compound, system, theory, remark, "E_seg at the most stable site, relative to a bulk RhAl interstitial site (negative = bound) [eV]"
H interstitial at the coincidence-site-lattice interface between RhAl(110) and O-terminated α-SiO2(0001) (quartz), "A = 1.25 nm² per solute, coincidence lattice of 10:6 surface meshes, azimuthal rotation 0°, SiO2 strained by 0.9% and -1.1%", r²SCAN, "not checked against measurements; an idealized interface, with no sites tried inside the SiO2; the partner has distorted", -2.07